- rutile tin dioxide (space group P4_2/mnm), point defect Mg_Sn, charge -1, spin 1/2, about Cs symmetry, nucleus: Sn with 6 O at 2.06 to 2.07 Å, 4.82 Å from the atom with the most spin, mean of 2 alike: PBEsol on HSE06 geometries (remark: the isotropic part lacks core polarization) Fermi contact term of the ¹¹⁹Sn hyperfine interaction 22.6 MHz, ¹¹⁹Sn dipolar hyperfine coupling T (A∥ = a_iso + 2T) -0.14 MHz